Computed values

crystal  space group  case  theory  result  measured
VNO5  P4/nmm  -  SevenNet-0+D3(BJ) (machine-learned potential)  lowest optical phonon at the zone centre (negative if imaginary) -46.11 cm⁻¹  -
Y2AsSb  P3m1  -  MACE-MPA-0 (machine-learned potential)  lowest optical phonon at the zone centre (negative if imaginary) 61.63 cm⁻¹  -
Cu4CdSnS6 (copper cadmium tin sulfide)  P2/m, #10  -  PET-OMat-S (machine-learned potential)  lowest optical phonon at the zone centre (negative if imaginary) -38.06 cm⁻¹  -
LiHg2AlSe4 (lithium mercury aluminum selenide)  I-4, #82  -  SevenNet-l3i5 (machine-learned potential)  lowest optical phonon at the zone centre (negative if imaginary) 30.71 cm⁻¹  -
intermetallic ZrNi2Cu3  P6/mmm, #191  -  PET-OMat-S (machine-learned potential)  lowest optical phonon at the zone centre (negative if imaginary) 14.58 cm⁻¹  -
InAlSe3 (indium aluminum selenide)  Cmc2_1, #36  -  PET-OMAD-S+D3(BJ) (machine-learned potential)  lowest optical phonon at the zone centre (negative if imaginary) 35.05 cm⁻¹  -
intermetallic CuSnBi  R-3m, #166  -  rVV10  lowest optical phonon at the zone centre (negative if imaginary) 43.62 cm⁻¹  -
GeMo4Si  Pmc2_1, #26  -  GGA-PBEsol  lowest optical phonon at the zone centre (negative if imaginary) 70.22 cm⁻¹  -
intermetallic FeRh4Zn2Sn  P4/mmm, #123  -  DFT-LDA  lowest optical phonon at the zone centre (negative if imaginary) 96.38 cm⁻¹  -
Mo3Cr3Ge2  R32  -  PET-OMat-S (machine-learned potential)  lowest optical phonon at the zone centre (negative if imaginary) 139.0 cm⁻¹  -
LaTiNbO6  P-31c  -  SevenNet-l3i5 (machine-learned potential)  lowest optical phonon at the zone centre (negative if imaginary) -81.24 cm⁻¹  -
C7H4Br2Se  P2_1/m, #11  -  rVV10  lowest optical phonon at the zone centre (negative if imaginary) 21.08 cm⁻¹  -
intermetallic Co2PdPt4  I4mm, #107  -  EAM (force field)  lowest optical phonon at the zone centre (negative if imaginary) 53.92 cm⁻¹  -
Ti3Ta3C4 (titanium tantalum carbide)  P3m1, #156  -  MACE-MPA-0 (machine-learned potential)  lowest optical phonon at the zone centre (negative if imaginary) -61.04 cm⁻¹  -
Ba2Pt2Pd2As3 (barium platinum palladium arsenide)  I-4m2, #119  -  PET-MAD-S 1.6 (machine-learned potential)  lowest optical phonon at the zone centre (negative if imaginary) 52.65 cm⁻¹  -
Ti3W5  Im-3m  -  MACE-MPA-0 (machine-learned potential)  lowest optical phonon at the zone centre (negative if imaginary) 110.8 cm⁻¹  -
intermetallic PdAu2Sn4  R-3m, #166  -  PET-OMat-S (machine-learned potential)  lowest optical phonon at the zone centre (negative if imaginary) 23.24 cm⁻¹  -
S2Sc2Se  Immm, #71  -  GGA-PBEsol  lowest optical phonon at the zone centre (negative if imaginary) 69.31 cm⁻¹; mean electronic relative permittivity 9.291; long-wavelength refractive index (mean over directions) 3.048  -
intermetallic Ta3Co2Cu3  P-62m, #189  -  EAM (force field)  lowest optical phonon at the zone centre (negative if imaginary) 88.31 cm⁻¹  -
wurtzite lithium bromide  -  under 3 GPa pressure  GGA-PBEsol  lowest optical phonon at the zone centre (negative if imaginary) 36.08 cm⁻¹; mean electronic relative permittivity 3.007; long-wavelength refractive index (mean over directions) 1.734; birefringence (extraordinary less ordinary index) 0.017  LiBr (Fm-3m) at ambient pressure: electronic permittivity 3.22 (square of refractive index), refractive index 1.784 (at 589 nm, 298 K)
intermetallic TaW2Pt  Fm-3m, #225  -  PET-OMat-S (machine-learned potential)  lowest optical phonon at the zone centre (negative if imaginary) 75.25 cm⁻¹  -
intermetallic BaSrIn2  R3m, #160  -  GGA-PBEsol  lowest optical phonon at the zone centre (negative if imaginary) 71.15 cm⁻¹  -
nickeline (NiAs)  P63/mmc  +2.25% biaxial strain in the (0001) plane  DFT-LDA  lowest optical phonon at the zone centre (negative if imaginary) 103.2 cm⁻¹  -
intermetallic MgTi3Ru4  R-3m, #166  -  GGA-PBEsol  lowest optical phonon at the zone centre (negative if imaginary) 144.9 cm⁻¹  -